r2SCAN run on NaGa4, (100) film, about 8 Å thick, with Al for the outermost Ga (remark: doubtful) finished: mean density of states in a window of roughly ±0.2 eV centred on E_F = 0.351 states/eV per atom
PBEsol run on HfZr2CN2 [P-3m1], (10-10) face, d_slab = 5.6 Å finished: mean density of states in a window of roughly ±0.2 eV centred on E_F = 0.560 states/eV per atom
PBE run on Pt2Si [I4/mmm], (100) surface, 7.9 Å film (remark: doubtful) finished: mean density of states in a window of roughly ±0.2 eV centred on E_F = 0.549 states/eV per atom
PBE run on PtCuAl3 [P3m1], (11-20) surface, 6.4 Å film finished: mean density of states in a window of roughly ±0.2 eV centred on E_F = 0.342 states/eV per atom